First-principles data

When the reaction O-H* + RuCp2 → O-Ru(C5H5)* + CpH (RuCp2 = bis(cyclopentadienyl)ruthenium) on α-cristobalite SiO$_{2}$(101) surface with a single-silanol density of 4.9 nm⁻² (1.63 nm² slab cell, gas phase at 10 Pa) is calculated with transition-state theory on optB88-vdW//r2SCAN+rVV10 (remark: r2SCAN+rVV10 missed its lab check on sticking probabilities), the Arrhenius activation energy for reaction from the adsorbed state (250 °C) is 1.60 eV, the log10 of the rate constant from the adsorbed state in s⁻¹ at 250 °C is -3.0, the log k$_{b}$ (base 10, backward reaction, s⁻¹) at 250 °C is 7.8 and the log10 of the forward rate per site in s⁻¹ at 250 °C, ignoring the reverse reaction is -7.6.
When the reaction WCl4* + H2 → WHCl3* + HCl on amorphous HfO$_{2}$ substrate with 6.7 OH sites per square nanometer bearing the surface-bound WCl$_{4}$ and Cl fragments of a dissociated WCl$_{5}$ molecule (1.19 nm² slab cell, gas phase at 10 Pa) is calculated with transition-state theory on HSE06-D3(BJ)//r2SCAN+rVV10 (remark: not checked against measurements; one patch of a glass that a learned potential made), the Arrhenius activation energy for reaction from the adsorbed state (250 °C) is 1.23 eV, the log10 of the rate constant from the adsorbed state in s⁻¹ at 250 °C is -1.2, the log k$_{b}$ (base 10, backward reaction, s⁻¹) at 250 °C is 9.0, the Arrhenius-form activation energy for release of the gaseous product from the surface at 250 °C is 0.41 eV, the lg(k$_{des}$/s⁻¹) for gaseous product desorption, T = 250 °C is 11.0 and the log10 of the probability of reaction per gas-surface collision at 250 °C is -14.5.
We ran transition-state theory on r2SCAN+rVV10 on the reaction Mo(CO)6 → Mo(CO)6* (between the inhibitors) at a full inhibitor layer of (dimethylamino)dimethyl(octyl)silane (bound by SiMe2(nOct)(NMe2) → SiC11H26N* + CH3*; 1.3 per nm²) on bare W(110) (1.48 nm² cell, gas at 10 Pa) (remark: not checked against measurements; from a constrained structure, not a true saddle; the inhibitors move aside, over an unknown barrier; the top may be a constrained point on the way into the layer; with estimated vibrations) and found that its Arrhenius activation energy for reaction from the adsorbed state (250 °C) is 0.57 eV, its lg(A/s⁻¹) for the forward reaction of the adsorbed reactant, T = 250 °C is 12.1, its log10 of the rate constant from the adsorbed state in s⁻¹ at 250 °C is 6.6, its log k$_{b}$ (base 10, backward reaction, s⁻¹) at 250 °C is -21.6 and its log10 of the probability of reaction per gas-surface collision at 250 °C is -4.5.
When the reaction O-H* + MoCl5 → O-MoCl4* + HCl at a full inhibitor layer of (dimethylamino)trimethylsilane (bound by SiMe3(NMe2) + H* → SiC3H9* + C2H7N; 2.7 per nm²), less one molecule per cell, on a-MoO$_{3}$ surface (4.1 OH nm⁻²) representing the native oxide of molybdenum (1.46 nm² slab cell, gas phase at 10 Pa) is calculated with transition-state theory on r2SCAN+rVV10 (remark: not checked against measurements; from a constrained structure, not a true saddle; one patch of a glass that a learned potential made; the products lie above the transition state; with estimated vibrations), the Arrhenius activation energy for reaction from the adsorbed state (400 °C) is 0.66 eV, the lg(A/s⁻¹) for the forward reaction of the adsorbed reactant, T = 400 °C is 13.2, the log10 of the rate constant from the adsorbed state in s⁻¹ at 400 °C is 8.3 and the log10 of the probability of reaction per gas-surface collision at 400 °C is -1.7.
When the reaction CCTBA → Co2(CO)5(C6H10)* + CO* (CCTBA = dicobalt hexacarbonyl tert-butylacetylene) at a full inhibitor layer of aniline (bound by aniline → C6H6N* + ½ H2; 4.5 per nm²) on pristine (100) surface of TiN (1.78 nm² slab cell, gas phase at 10 Pa) is calculated with transition-state theory on rev-vdW-DF2//r2SCAN+rVV10 (remark: not checked against measurements; from a constrained structure, not a true saddle; with estimated vibrations), the Arrhenius activation energy for reaction from the adsorbed state (250 °C) is 5.43 eV, the log10 of the rate constant from the adsorbed state in s⁻¹ at 250 °C is -39.4 and the log10 of the probability of reaction per gas-surface collision at 250 °C is -54.2.
When the reaction [C6H5O]* + HfCl4 → Cl* + [C6H5O]HfCl3 at a full inhibitor layer of phenol (bound by phenol → C6H5O* + ½ H2; 4.7 per nm²) on clean Cu(111) (1.48 nm² slab cell, gas phase at 10 Pa) is calculated with transition-state theory on rev-vdW-DF2//r2SCAN+rVV10 (remark: not checked against measurements; a lower path may exist; from a constrained structure, not a true saddle; the top may be a constrained point on the way into the layer; with estimated vibrations), the Arrhenius activation energy for reaction from the adsorbed state (250 °C) is 1.11 eV, the log10 of the rate constant from the adsorbed state in s⁻¹ at 250 °C is 2.4, the log k$_{b}$ (base 10, backward reaction, s⁻¹) at 250 °C is -4.0 and the log10 of the probability of reaction per gas-surface collision at 250 °C is -11.8.
When the reaction C2H5O* + H2O → EtOH + OH* at a full inhibitor layer of ethanol (bound by EtOH + OH* → C2H5O* + H2O; 5.7 per nm²) on (0001) surface of wurtzite CoO bearing 5.7 bridging OH groups per square nanometre, representing cobalt native oxide (1.40 nm² slab cell, gas phase at 10 Pa) is calculated with transition-state theory on HSE06-D3(BJ)//r2SCAN+rVV10 (remark: r2SCAN+rVV10 missed its lab check on layers' densities and losses; includes a rearrangement of the surface; the reference surface relaxed to a lower form), the Arrhenius activation energy for reaction from the adsorbed state (250 °C) is 0.60 eV and the log10 of the rate constant from the adsorbed state in s⁻¹ at 250 °C is 7.7.
We ran transition-state theory on optB88-vdW//r2SCAN+rVV10 on the reaction Ru(tmm)(CO)3 → C7H5O3Ru* + H* (by C-H scission; Ru(tmm)(CO)3 = tricarbonyl(trimethylenemethane)ruthenium) at a full inhibitor layer of butyltrihydroxysilane (bound by Si(nBu)(OH)3 → SiC4H11O3* + ½ H2; 5.1 per nm²) on clean Ru(0001) (1.57 nm² slab cell, gas phase at 10 Pa) (remark: not checked against measurements; from a constrained structure, not a true saddle; the inhibitors move aside, over an unknown barrier; with estimated vibrations) and found that its Arrhenius activation energy for reaction from the adsorbed state (250 °C) is 4.22 eV, its log10 of the rate constant from the adsorbed state in s⁻¹ at 250 °C is -28.2 and its log10 of the probability of reaction per gas-surface collision at 250 °C is -41.6.
When the reaction N-H* + HfCp(NMe2)3 → N-Hf(C5H5)(NMe2)2* + HNMe2 (HfCp(NMe2)3 = (cyclopentadienyl)tris(dimethylamido)hafnium) on Si(100)-(2×1), with one NH2 and one H on each dimer, and every NH2 on the same side of the row (1.18 nm² cell, gas at 10 Pa) is calculated with transition-state theory on optB88-vdW//r2SCAN+rVV10 (remark: r2SCAN+rVV10 missed its lab check on sticking probabilities), the Arrhenius activation energy for reaction from the adsorbed state (250 °C) is 0.49 eV, the log10 of the rate constant from the adsorbed state in s⁻¹ at 250 °C is 5.7, the log k$_{b}$ (base 10, backward reaction, s⁻¹) at 250 °C is 8.6 and the log10 of the probability of reaction per gas-surface collision at 250 °C is -5.8.